a Si dangling bond (backed by three O) near the interface of SiO2 on Si(001) (model 3), 3.6 Å into the amorphous SiO2 from interface 2, total charge 0, reaction: Si-H + HCl → Si-Cl + H2 | HSE06 (remark: one path at one site in one model; not checked against measurements) | reactant-state energy measured from the neutral passivated site and a gas-phase HCl molecule at infinite separation: 0.11 eV | energy of the transition state with respect to a lone neutral passivated site and a free HCl molecule: 1.78 eV | final-state energy relative to the isolated neutral passivated site and gas-phase HCl: -0.28 eV | reaction energy from isolated reactants to isolated products: -0.67 eV